Computed values

| Compound | Symmetry | Case | Theory | Remark | Three-axis average of the transverse orbital MR at a field-mean free path product of 100 T nm [%] | Three-axis average of the transverse orbital MR at a field-mean free path product of 1000 T nm [%] | Three-axis-averaged longitudinal orbital magnetoresistance at Bλ = 100 T·nm [%] | Three-axis-averaged longitudinal orbital magnetoresistance at Bλ = 1000 T·nm [%] |
|---|---|---|---|---|---|---|---|---|
| tetragonal CuTi₂ | No. 139 | r2SCAN structure | HSE06 + Boltzmann transport with a constant mean free path | not checked against measurements | 0.57 | 25 | 0.38 | 14 |
| δ-Ga₃Ni₅ | - | r2SCAN structure, axes c < a < b | LAK + Boltzmann transport with a constant mean free path | not checked against measurements | 1.2 | 28 | 0.46 | 12 |
| Pd7P3 | R-3 | r2SCAN structure | HSE06 + Boltzmann transport with a constant mean free path | not checked against measurements | 3.3 | 74 | 2.0 | 33 |
| rocksalt titanium carbide | - | r2SCAN structure | LAK + Boltzmann transport with a constant mean free path | not checked against measurements | 1.0 | 50 | 0.088 | 1.7 |
| breithauptite (NiSb) | P63/mmc | r2SCAN structure | PBEsol + Boltzmann transport with a constant mean free path | not checked against measurements | 0.73 | 25 | 0.45 | 10 |
| antiperovskite AlSc₃C | No. 221 | r2SCAN structure | LAK + Boltzmann transport with a constant mean free path | not checked against measurements | 4.3 | 160 | 0.95 | 9.9 |
| La2BiN | P4/nmm | r2SCAN structure | LAK + Boltzmann transport with a constant mean free path | not checked against measurements; without dispersion, so weakly bound layers or chains may lie too far apart; its Fermi surface is small, so slight doping could change this greatly; it has a gap, or nearly one, in some functional, so may be no metal | 6.3 | 160 | 0.61 | 3.7 |
| orthorhombic In₂PdCa | No. 63 | r2SCAN structure, axes a < c < b | PBEsol + Boltzmann transport with a constant mean free path | not checked against measurements | 2.8 | 57 | 1.1 | 22 |
| trigonal Al₂LaGe₂ | No. 164 | r2SCAN structure | r²SCAN + Boltzmann transport with a constant mean free path | not checked against measurements | 0.82 | 36 | 0.58 | 28 |
| hexagonal SnAuLa | No. 186 | r2SCAN structure | r²SCAN + Boltzmann transport with a constant mean free path | not checked against measurements; its Fermi surface is small, so slight doping could change this greatly | 2.3 | 99 | 0.39 | 8.7 |
| tetragonal Pd₃As | No. 82 | r2SCAN structure | r²SCAN + spin-orbit coupling + Boltzmann transport with a constant mean free path | not checked against measurements | 3.0 | 85 | 1.2 | 27 |
| Al2NiSc | Cmcm | r2SCAN structure, axes a < c < b | PBEsol + Boltzmann transport with a constant mean free path | not checked against measurements | 0.76 | 22 | 0.37 | 10 |